DFT results

- ZnInGaO$_4$ (#160), Sn substitutional on Ga, ordered structure, +1 charge state, defect concentration 1×10²⁰ cm⁻³, electron-phonon scattering neglected: HSE06 (partly with r2SCAN force constants) + T-matrix and Boltzmann transport (remark: the same calculation in r2SCAN missed its lab check on dopants that give free carriers; the defect's scattering is probably a little low; the real, disordered material conducts heat much less well) κ$_L$ (⊥ c, 300 K) 26.2 W/(m K), phonon thermal conductivity parallel to the c-axis at room temperature 19.0 W/(m K)
- 4H-SiC (#186), Y substitutional on C, polytype 4H, site C(k), defect charge +3, Y relaxed off-site (akin to interstitial + adjacent vacancy), scattering by free carriers excluded, direction-averaged: HSE06 (partly with r2SCAN force constants) + T-matrix and Boltzmann transport (remark: the same calculation in r2SCAN missed its lab check on dopants that give free carriers; the defect's scattering is probably a little low; rough, as it's largely extrapolated to long waves; from a small supercell, whose images affect the defect strongly) 300 K lattice thermal conductivity at a defect density of 1E21 cm-3 48.5 W/(m K)
- zinc-blende BP, C substitutional on B, q = +1, n$_{def}$ = 1 × 10²⁰ cm⁻³, no scattering by free carriers: HSE06 (partly with r2SCAN force constants) + T-matrix and Boltzmann transport (remark: the same calculation in r2SCAN missed its lab check on dopants that give free carriers) phonon thermal conductivity k$_{ph}$ at room temperature for a Casimir length of 20 nm 34.6 W/(m K), phonon thermal conductivity k$_{ph}$ at room temperature for a Casimir length of 100 nm 107 W/(m K), phonon thermal conductivity k$_{ph}$ at room temperature for a Casimir length of 1000 nm 284 W/(m K)
- α-Al$_2$O$_3$ (#167), Pt substitutional on Al, direction-averaged, defect charge +1, carrier-phonon scattering not included: r2SCAN + T-matrix and Boltzmann transport (remark: this method missed its lab check on dopants that give free carriers; the defect's scattering is probably a little low) κ$_{ph}$ (T = 300 K, n$_{def}$ = 1 × 10¹⁷ cm⁻³) 39.5 W/(m K), phonon thermal conductivity at room temperature and a defect density of 1 × 10¹⁸ cm⁻³ 39.2 W/(m K), κ$_L$ at room temperature with 1 × 10¹⁹ defects/cm³ 36.5 W/(m K), lattice thermal conductivity (LTC) with 1 × 10^20 defects/cm^3 at room temperature 25.7 W/(m K), 300 K lattice thermal conductivity at a defect density of 1E21 cm-3 10.9 W/(m K)
- wurtzite AlN, Si in an interstitial position, +2 charge state, 1 × 10²⁰ defects per cm³, excluding scattering by free carriers, isotropic average: r2SCAN + T-matrix and Boltzmann transport (remark: this method missed its lab check on dopants that give free carriers; the defect's scattering is probably a little low; rough, as a distortion around the defect is nearly unstable) phonon thermal conductivity k$_{ph}$ at room temperature for a Casimir length of 20 nm 24.6 W/(m K), phonon thermal conductivity k$_{ph}$ at room temperature for a Casimir length of 100 nm 48.0 W/(m K), phonon thermal conductivity k$_{ph}$ at room temperature for a Casimir length of 1000 nm 79.6 W/(m K)
- 3C-GaP, F substitutional on P, charge state +2, off-center F, free-carrier scattering neglected, defect concentration 1×10²⁰ cm⁻³: PBEsol (partly with r2SCAN force constants) + T-matrix and Boltzmann transport (remark: the same calculation in r2SCAN missed its lab check on dopants that give free carriers; the defect's scattering is probably a little low) κ$_L$ (300 K, defect IFC perturbation only) 26.0 W/(m K)
- zinc-blende InP, vacancy on the P sublattice, q = +1, n$_{def}$ = 1 × 10²⁰ cm⁻³, no scattering by free carriers: HSE06 (partly with r2SCAN force constants) + T-matrix and Boltzmann transport (remark: the same calculation in r2SCAN missed its lab check on dopants that give free carriers; the defect's scattering is probably a little low; a lower structure may have been missed; this charge state may not be the stable one) phonon thermal conductivity k$_{ph}$ at room temperature for a Casimir length of 20 nm 3.32 W/(m K), phonon thermal conductivity k$_{ph}$ at room temperature for a Casimir length of 100 nm 5.75 W/(m K), phonon thermal conductivity k$_{ph}$ at room temperature for a Casimir length of 1000 nm 8.41 W/(m K)
- alpha-Ga$_2$O$_3$, Li in an interstitial position, +1 charge state, 1 × 10²⁰ defects per cm³, excluding scattering by free carriers, isotropic average: r2SCAN + T-matrix and Boltzmann transport (remark: this method missed its lab check on dopants that give free carriers; the defect's scattering is probably a little low) lattice thermal conductivity κ$_L$ at room temperature with the defect modeled as a massless force-constant perturbation 15.4 W/(m K)
- zinc-blende BAs, H in an interstitial position, neutral charge state with 1 unpaired electron: PBEsol (partly with r2SCAN force constants) + T-matrix and Boltzmann transport (remark: the same calculation in r2SCAN missed its lab check; leaves out scattering by the defect's spin or reorientation; from a small supercell, whose images affect the defect strongly; rough, as an atom is too loosely held to be harmonic) κ$_{ph}$ (T = 300 K, n$_{def}$ = 1 × 10¹⁷ cm⁻³) 1240 W/(m K), phonon thermal conductivity at room temperature and a defect density of 1 × 10¹⁸ cm⁻³ 1120 W/(m K), κ$_L$ at room temperature with 1 × 10¹⁹ defects/cm³ 636 W/(m K), lattice thermal conductivity (LTC) with 1 × 10^20 defects/cm^3 at room temperature 194 W/(m K), 300 K lattice thermal conductivity at a defect density of 1E21 cm-3 65.1 W/(m K)
- diamond-cubic Ge (Fd-3m), interstitial H, charge -1, no free-carrier scattering: r2SCAN + T-matrix and Boltzmann transport (remark: this method missed its lab check on dopants that give free carriers) κ$_{ph}$ (T = 300 K, n$_{def}$ = 1 × 10¹⁷ cm⁻³) 60.4 W/(m K), phonon thermal conductivity at room temperature and a defect density of 1 × 10¹⁸ cm⁻³ 60.0 W/(m K), κ$_L$ at room temperature with 1 × 10¹⁹ defects/cm³ 57.4 W/(m K), lattice thermal conductivity (LTC) with 1 × 10^20 defects/cm^3 at room temperature 44.3 W/(m K), 300 K lattice thermal conductivity at a defect density of 1E21 cm-3 22.1 W/(m K)
- C (#227), substitutional Cd dopant, -2 charge state, excluding phonon scattering by free carriers: PBEsol (partly with r2SCAN force constants) + T-matrix and Boltzmann transport (remark: the same calculation in r2SCAN missed its lab check on dopants that give free carriers; rough, as it's largely extrapolated to long waves; from a small supercell, whose images affect the defect strongly) 300 K lattice thermal conductivity at a defect density of 1E21 cm-3 112 W/(m K)
- c-Si, substitutional F dopant, F relaxes away from the ideal site, net defect charge +1, phonon scattering by carriers not included: HSE06 (partly with r2SCAN force constants) + T-matrix and Boltzmann transport (remark: the same calculation in r2SCAN missed its lab check on dopants that give free carriers; from a small supercell, whose images affect the defect strongly; rough, as an atom is too loosely held to be harmonic; rough, as it relaxed to another structure than r2SCAN's; that move may be an artifact of one k-point; rough, as its distortion may be an artifact of one k-point) κ$_{ph}$ (T = 300 K, n$_{def}$ = 1 × 10¹⁷ cm⁻³) 168 W/(m K), phonon thermal conductivity at room temperature and a defect density of 1 × 10¹⁸ cm⁻³ 147 W/(m K), κ$_L$ at room temperature with 1 × 10¹⁹ defects/cm³ 91.3 W/(m K), lattice thermal conductivity (LTC) with 1 × 10^20 defects/cm^3 at room temperature 30.9 W/(m K)
- monoclinic HfO2 (P21/c), H on O's site, threefold O site, charge +1, no free-carrier scattering, 1e20 defects/cm³, averaged over directions: HSE06 (partly with r2SCAN force constants) + T-matrix and Boltzmann transport (remark: the same calculation in r2SCAN missed its lab check on dopants that give free carriers; the defect's scattering is probably a little low; the host's anharmonic force constants fit less well than usual) κ$_L$ (300 K, defect IFC perturbation only) 12.0 W/(m K)
- beta-Si$_3$N$_4$, Cr substitutional on Si, neutral defect with 2 unpaired electrons, concentration 1 × 10²⁰ cm⁻³, directionally averaged: r2SCAN + T-matrix and Boltzmann transport (remark: this method missed its lab check; leaves out scattering by the defect's spin or reorientation; this method makes the pure crystal's conductivity far too high) lattice thermal conductivity at room temperature with defect scattering from the mass difference only 159 W/(m K), κ$_L$ (300 K, defect IFC perturbation only) 131 W/(m K)
- monoclinic ZrO2 (P21/c), Zn on Zr's site, charge -2, no free-carrier scattering, 1e20 defects/cm³, axes a < b < c: PBEsol (partly with r2SCAN force constants) + T-matrix and Boltzmann transport (remark: the same calculation in r2SCAN missed its lab check on dopants that give free carriers; the defect's scattering is probably a little low; the host's anharmonic force constants fit less well than usual) lattice thermal conductivity κ$_{lat}$ in the [100] direction at room temperature 8.19 W/(m K), lattice thermal conductivity along the b axis at room temperature 9.60 W/(m K), lattice thermal conductivity κ$_L$ along c* at room temperature 7.43 W/(m K)
- α-GaN, Ta substitutional on Ga, +2 charge state, 1 × 10²⁰ defects per cm³, excluding scattering by free carriers, isotropic average: PBEsol (partly with r2SCAN force constants) + T-matrix and Boltzmann transport (remark: the same calculation in r2SCAN missed its lab check on dopants that give free carriers; the defect's scattering is probably a little low; from a small supercell, whose images affect the defect strongly) phonon thermal conductivity k$_{ph}$ at room temperature for a Casimir length of 20 nm 15.2 W/(m K), phonon thermal conductivity k$_{ph}$ at room temperature for a Casimir length of 100 nm 31.0 W/(m K), phonon thermal conductivity k$_{ph}$ at room temperature for a Casimir length of 1000 nm 53.8 W/(m K)
- bixbyite In2O3 (Ia-3), vacancy on In's site, C2-symmetric In site, charge -3, no free-carrier scattering: r2SCAN + T-matrix and Boltzmann transport (remark: this method missed its lab check on dopants that give free carriers; the defect's scattering is probably a little low; the change in the bonds probably reaches beyond the atoms calculated; a lower structure may have been missed; this charge state may not be the stable one) κ$_{ph}$ (T = 300 K, n$_{def}$ = 1 × 10¹⁷ cm⁻³) 13.4 W/(m K), phonon thermal conductivity at room temperature and a defect density of 1 × 10¹⁸ cm⁻³ 13.4 W/(m K), κ$_L$ at room temperature with 1 × 10¹⁹ defects/cm³ 12.9 W/(m K), lattice thermal conductivity (LTC) with 1 × 10^20 defects/cm^3 at room temperature 10.1 W/(m K)
- cubic InAs (#216), P substitutional on As, neutral point defects, number density 1·10²⁰ cm⁻³: r2SCAN + T-matrix and Boltzmann transport (remark: this method missed its lab check; the host's gap nearly or wholly closes in this functional) phonon thermal conductivity k$_{ph}$ at room temperature for a Casimir length of 20 nm 3.21 W/(m K), phonon thermal conductivity k$_{ph}$ at room temperature for a Casimir length of 100 nm 7.15 W/(m K), phonon thermal conductivity k$_{ph}$ at room temperature for a Casimir length of 1000 nm 14.7 W/(m K)
- cubic BN, La substitutional on B, charge-neutral: r2SCAN + T-matrix and Boltzmann transport (remark: this method missed its lab check) κ$_{ph}$ (T = 300 K, n$_{def}$ = 1 × 10¹⁷ cm⁻³) 807 W/(m K), phonon thermal conductivity at room temperature and a defect density of 1 × 10¹⁸ cm⁻³ 768 W/(m K), κ$_L$ at room temperature with 1 × 10¹⁹ defects/cm³ 600 W/(m K), lattice thermal conductivity (LTC) with 1 × 10^20 defects/cm^3 at room temperature 245 W/(m K), 300 K lattice thermal conductivity at a defect density of 1E21 cm-3 56.6 W/(m K)
- zinc-blende AlAs, Fe substitutional on Al, uncharged, 5 unpaired e⁻: r2SCAN + T-matrix and Boltzmann transport (remark: this method missed its lab check; leaves out scattering by the defect's spin or reorientation) κ$_{ph}$ (T = 300 K, n$_{def}$ = 1 × 10¹⁷ cm⁻³) 100 W/(m K), phonon thermal conductivity at room temperature and a defect density of 1 × 10¹⁸ cm⁻³ 99.2 W/(m K), κ$_L$ at room temperature with 1 × 10¹⁹ defects/cm³ 89.6 W/(m K), lattice thermal conductivity (LTC) with 1 × 10^20 defects/cm^3 at room temperature 54.6 W/(m K), 300 K lattice thermal conductivity at a defect density of 1E21 cm-3 22.1 W/(m K)
- wurtzite ZnO (P63mc), interstitial Cu, charge +1, no free-carrier scattering, averaged over directions: r2SCAN + T-matrix and Boltzmann transport (remark: this method missed its lab check on dopants that give free carriers; the defect's scattering is probably a little low) κ$_{ph}$ (T = 300 K, n$_{def}$ = 1 × 10¹⁷ cm⁻³) 48.0 W/(m K), phonon thermal conductivity at room temperature and a defect density of 1 × 10¹⁸ cm⁻³ 47.3 W/(m K), κ$_L$ at room temperature with 1 × 10¹⁹ defects/cm³ 42.3 W/(m K), lattice thermal conductivity (LTC) with 1 × 10^20 defects/cm^3 at room temperature 26.9 W/(m K), 300 K lattice thermal conductivity at a defect density of 1E21 cm-3 10.5 W/(m K)